DFT results

tetragonal P42/nmc phase of ZrO2 with Y (12.5% of cation sites) and Si (6.25% of cation sites), charge-balanced by vacancies on 3.12% of the O sublattice, zero pressure, one Zr26Y4Si2O62 SQS
functional: r2SCAN
remark: not checked against measurements; the tetragonal cell is distorted, and is tetragonal only on average; the atoms moved further after the cell was relaxed, which leaves some stress
smallest pseudocubic lattice constant: 5.121 angstrom
length of the middle pseudocubic axis: 5.156 angstrom
longest pseudocubic lattice constant: 5.163 angstrom

wurtzite indium nitride in P63mc, Ar interstitial
functional: HSE06
shortest Ar–In separation, defect charge 0: 2.51 angstrom

an N vacancy with added 2 F near the interface of Si3N4 on the polar faces of GaN, 1.4 Å into the amorphous Si3N4 from interface 2, the N face, (000-1), of GaN against Si3N4
functional: r2SCAN
remark: one site in one model; a metastable level in HSE06; the glass itself may hold the carrier; the same calculation in HSE06 missed its lab check
energy of the 0/-1 transition level relative to the valence-band edge of GaN: 0.88 eV

rutile germanium dioxide in P42/mnm, defect pair of As on the Ge site and Si on the Ge site, in the q = +1 charge state
functional: r2SCAN
remark: such values missed their lab check
defect-induced change in the 1s binding energy of one oxygen atom 0.8 Å from the center of the defect (initial-state model, relative to the perfect crystal): 0.75 eV
O 1s binding-energy shift from the defect-free crystal in the initial-state approximation (average of 2 atoms 2.0 Å from the defect center): 0.22 eV
defect-induced change in the 1s binding energy of one oxygen atom 2.1 Å from the center of the defect (initial-state model, relative to the perfect crystal): 0.90 eV
O 1s binding-energy shift from the defect-free crystal in the initial-state approximation (average of 2 atoms 2.6 Å from the defect center): 0.73 eV
defect-induced change in the 2p binding energy of one germanium atom 2.6 Å from the center of the defect (initial-state model, relative to the perfect crystal): 0.37 eV
defect-induced change in the 2p binding energy of one germanium atom 2.7 Å from the center of the defect (initial-state model, relative to the perfect crystal): 0.43 eV